Computed values

According to r2SCAN with a full core hole, an O atom (neighbours Ga at 1.81 Å (which has 4 O), Zn at 1.97 Å (4 O), In at 2.08 Å (6 O)) in InGaZnO₄ in the amorphous state (defect-free quenched configuration #6, spectral broadening 1 eV, measured ZnO peak used as the energy calibration standard) (remark: such values missed their lab check; a learned potential made the glass) has an O K-edge absorption onset at a cross section of 0.25 Mb of 531.98 eV, an O K-edge XAS centroid (528–548 eV) of 538.56 eV, an O K-edge XANES peak energy (peak 1 of 4) of 533.9 eV, an O K-edge photoabsorption peak location (no. 2 of 4) of 535.5 eV, an energy position of peak 3 of 4 in the O K-edge absorption spectrum of 537.8 eV and an oxygen K-edge absorption peak energy (4th of 4 peaks) of 546.0 eV.